Task: estimate the MACE-MPA-0 (machine-learned potential) result for Ga5As4Sb in R3m.
Answer: bulk elastic modulus 56 GPa

Q: What does GGA-PBEsol give for Ga₂InP₂As in Imm2?
A: The bulk elastic modulus is 73 GPa.

Q: What does GGA-PBE give for TiSn3S8 in R-3m?
A: The bulk elastic modulus is 38 GPa.

Task: estimate the SevenNet-0 (machine-learned potential) result for Al₂Bi₂Rb₂O₇ in P3̄m1.
Answer: bulk elastic modulus 36 GPa